Calculated properties

Task: estimate the DFT-r2SCAN result for GaAl2B2N5 (R3m, rhombohedral) (biaxially strained by -1.5% in the (0001) plane).
Answer: calculated band gap 2.9 eV

Task: estimate the DFT-HSE06 result for ordered TiS1.5Te0.5 (Pmn21, orthorhombic).
Answer: calculated band gap 0.0 eV

Task: estimate the DFT-HSE06 result for Zn3PBrI2 (Pm, monoclinic).
Answer: calculated band gap 3.0 eV

Q: What does DFT-HSE06 give for Cu2InGaSe2Te2 (C2, monoclinic)?
A: The calculated band gap is 0.9 eV.

Q: What does DD-RSH-CAM give for NaCl2 (I4/mmm, tetragonal)?
A: The calculated band gap is 7.1 eV.

Task: estimate the DFT-r2SCAN result for Na4RaP2 (R-3m) (-3% uniaxial strain along [1-100]).
Answer: calculated band gap 1.2 eV

Q: What does vdW-DF3-opt2 give for ordered InAs0.8Sb0.2 (R3m, rhombohedral)?
A: The calculated band gap is 0.0 eV.

Q: What does DFT-r2SCAN give for Ca2Si (Fm-3m)?
A: The calculated band gap is 0.8 eV.
Measurements on Ca2Si (Pnma) find a band gap of 0.9 eV (298 K).

Q: What does TPSS give for InGa2P3 (I-4m2, tetragonal) (biaxially strained by -1.5% in the (001) plane)?
A: The calculated band gap is 1.4 eV.

Q: What does DFT-HSE06 give for MgCd2ZnTe4 (P-42m, tetragonal)?
A: The calculated band gap is 2.0 eV.

Q: What does DFT-HSE06 give for ZrAl3-type Pd3In (I4/mmm, tetragonal) (biaxially strained by +2% in the (100) plane)?
A: The calculated band gap is 0.0 eV.

Q: What does DFT-PBEsol give for CsLaTe2 (R-3m, rhombohedral)?
A: The calculated band gap is 1.5 eV.